Simulation summary

Crystal & Space group & System & Method & Isotropic part of the surface stress tensor (positive for tension) [N/m] \\
\hline
Ba1 Ga2 Ir1 Zn1 & P4/mmm & (101) slab, outermost layer half a layer of ZnGa, subsurface BaIrGa & r2SCAN & 0.6 \\
C3 Ta2 Ti2 & C2/m & (201) slab, outermost layer Ti, subsurface C & r2SCAN & 2.3 \\
B1 C2 Sc2 & I4/mmm & (101) slab, outermost layer Sc, subsurface C & r2SCAN & 0.2 \\
Co4 Ni1 & I4/m & (110) slab, outermost layer half a layer of Ni, subsurface Co & r2SCAN & 1.5 \\
β-Fe2O(PO4) & - & (001) slab, outermost layer half a layer of Fe, subsurface 2 O & r2SCAN & -0.4 \\
GeSb4S7 & P21/m & (101) surface, ending in half a plane of S over half a plane of S and SbS & r2SCAN+rVV10 & 0.1 \\
Dy1 Ga2 Ni1 & Cmcm & (001) slab, outermost layer Ga, subsurface DyNi & r2SCAN & 1.6 \\
A15 Ta3Sb & - & (110) slab, outermost layer half a layer of Sb, subsurface Ta & r2SCAN & 3.0 \\